DFT results

With HSE, we obtain for the (001) surface plane of cristobalite-type GeO2 (P41212, #92) (5.4-Å-thick slab) an ionization energy of 9.2 eV.
With r²SCAN, we obtain for the (10-11) surface plane of Mg6PtAg2 (P-3m1, #164) (3.7-Å-thick slab) a calculated electronic band gap of 0.0 eV.
Calculations on Cu2ZnSiS2Te2 (Fmm2, #42) with SevenNet-0 (machine-learned potential) yield an incompressibility of 57 GPa.
With r²SCAN, we obtain for ordered Mg0.5Hg0.5F (R-3m, #166) (remark: doubtful) a lattice constant c of 24.23 Å.
With LDA, we obtain for a neutral Si-site vacancy in ordered Ge0.5Si2Sn0.5C2 (I-4, #82) (40-atom simulation cell) a calculated largest eigenvalue gap in the neighborhood of the Fermi level of 0.599 eV and a calculated HOMO-LUMO gap of 0.599 eV.
With GFN1-xTB (tight binding), we obtain for ordered Bi2S0.5Te0.5Se2 (Cm, #8) a modulus of rigidity (Hill average) of 20.11 GPa, a Young's modulus (Voigt–Reuss–Hill average) of 53.79 GPa, a frequency of the highest optical mode at Γ in the computed cell of 258.9 cm-1, a mixing energy relative to Bi4STe5 and Bi4SSe5 in the Cm structure of -4.616 meV atom⁻¹ and a ν_VRH of 0.337.
With BEEF-vdW, we obtain for Pd substituting for Cu in delafossite CuInO2 (R-3m) (1 in 7) a M_tot per cell of 0.977 Bohr magnetons and a largest local magnetic moment (spin contribution) of 0.510 Bohr magnetons.
Calculations on Hg on the In site in delafossite AgInO2 (R-3m, #166) (substituted fraction x = 1/7) with r2SCAN+D4 (remark: doubtful) yield a M_tot per cell of 1 Bohr magnetons.
Calculations on the (11-20) surface plane of FeCo3Ni2 (P3m1, #156) (6.1-Å-thick slab) with GGA-PBEsol yield a vacuum work function of 4.5 eV.
With LDA, we obtain for a neutral B-site vacancy in YNi5B2 (Immm, #71) (pure-element reservoirs, 32-atom supercell) (remark: doubtful: it includes the strain energy of another functional's geometry) a formation energy E_f of 2.1 eV.
With HSE, we obtain for Sc2ZrGaN (P4/mmm, #123) a density of states within about 0.4 eV of the Fermi energy of 0.415 states/eV per atom.
Calculations on the (010) surface plane of Li3TaO4 (C2/m, #12) (7.6-Å-thick slab) with GGA-PBEsol yield an ionization energy of 6.8 eV.
With r2SCAN+rVV10, we obtain for ordered PbSnSe0.5STe0.5 (Amm2, #38) (remark: doubtful: the gap is so narrow that the bands may be inverted) an average electron effective mass of 0.23 m_e.
With HSE, we obtain for SmCu2In (Fm-3m) (remark: not the ground state) a calculated electronic band gap of 0.0 eV.
With OFR2, we obtain for Cd on the Fe site in L12 FePd3 (substituted fraction x = 1/8) a density of states within about 0.4 eV of the Fermi energy of 0.875 states/eV per atom, a spin polarization near the Fermi level of -36.33 %, a M_tot per cell of 29.43 Bohr magnetons and a largest local magnetic moment (spin contribution) of 3.311 Bohr magnetons.
With HSE, we obtain for the (11-20) surface plane of HgSbP (P3m1, #156) (9.6-Å-thick slab) a calculated E_g^dir of 0.563 eV.
With HSE, we obtain for Cs on the Ba site in cubic perovskite BaNbO3 (substituted fraction x = 1/8) (remark: doubtful) a ΔE_sub of 2.0 eV.
Calculations on a (001)-oriented slab of Ta4Mo (t_film ≈ 8 Å, surface ∥ parent {100}_cubic, outermost Ta → Zr) with PBEsol+DMFT yield a largest long-lived d-shell local moment in the paramagnetic state of 0.093 Bohr magnetons, a maximum equal-time d-shell moment of 1.696 Bohr magnetons and a m*/m_band of 1.011.
With r²SCAN, we obtain for As substituting for N (site 2 of 3) in α-P3N5 (C2/c) (1 in 20) a ΔE_sub of 3.5 eV.
With r²SCAN, we obtain for Zr on the Ta site in TaMo6 (R-3, #148) (substituted fraction x = 1/5) an a of 11.86 Å, a lattice constant c of 2.761 Å, an average distance from the impurity site to the 8 nearest atoms of 2.790 Å and a relative variation of the volume per atom of 0.505 %.
With HSE, we obtain for Mg substituting for In in Cu2In (Fd-3m) (1 in 8) (remark: doubtful) a ΔE_sub of -0.2 eV.
With r2SCAN+rVV10, we obtain for neutral antisite S on the Se sublattice (site 2 of 3) in ordered ZnS0.25Se0.75 (Cm, #8) (pure-element reservoirs, 32-atom supercell) a formation energy E_f of -0.4 eV.
With r²SCAN, we obtain for the (100) surface plane of ZrCuGeAs (P4/nmm, #129) (7.4-Å-thick slab) a density of states within about 0.2 eV of the Fermi energy of 0.492 states/eV per atom.
With GGA-PBEsol, we obtain for a neutral Cs-site vacancy in Cs2BaI4 (C2/m, #12) (pure-element reservoirs, 28-atom supercell) a formation energy E_f of 4.1 eV.
Calculations on a neutral F-site vacancy (next to 1 Li, 1 Na and 2 Y) in ordered Na0.5Li0.5YF4 (Cmcm, #63) (pure-element reservoirs, 24-atom supercell) with LDA (remark: doubtful: it includes the strain energy of another functional's geometry) yield a formation energy E_f of 7.4 eV.
Calculations on Fe on the Ni site in K2PdNiH6 (P-3m1, #164) (substituted fraction x = 1/6) with r2SCAN+rVV10 yield a density of states within about 0.4 eV of the Fermi energy of 0.105 states/eV per atom, a spin polarization near the Fermi level of -21.46 %, a M_tot per cell of 1.981 Bohr magnetons and a largest local magnetic moment (spin contribution) of 1.547 Bohr magnetons.
With GAM, we obtain for a neutral Pd vacancy in IrPt6Pd (P4/mmm) (32-atom cell, from the pure elements) (remark: doubtful: it includes the strain energy of another functional's geometry) a formation energy E_f of 1.1 eV.
Calculations on the (110) surface plane of L10 CoNi (10.3-Å-thick slab) with WC yield a vacuum work function of 4.6 eV.
Calculations on Y on the La site in CaLaFe2O6 (Pmn21, #31) (substituted fraction x = 1/4) with r²SCAN yield an a of 7.648 Å, a unit-cell edge length b of 5.462 Å, a lattice constant c of 5.397 Å, an average distance from the impurity site to the 12 nearest atoms of 2.662 Å and a relative variation of the volume per atom of -0.762 %.
Calculations on the (001) surface plane of Rh2Ni3 (Immm, #71) (12.8-Å-thick slab) with r2SCAN+rVV10 yield a calculated electronic band gap of 0.0 eV.
Calculations on ordered CdSe0.5Te0.5 (I-42d, #122) with N12-SX yield a directionally averaged hole effective mass (harmonic mean) of 0.270 m_e.
With GGA-PBEsol, we obtain for Sb on the Al site (next to 8 Al and 4 Ti) in HfGa2-type TiAl2 (substituted fraction x = 1/16) an a of 3.962 Å, a lattice constant c of 24.29 Å, an average distance from the impurity site to the 12 nearest atoms of 2.851 Å and a relative variation of the volume per atom of 2.138 %.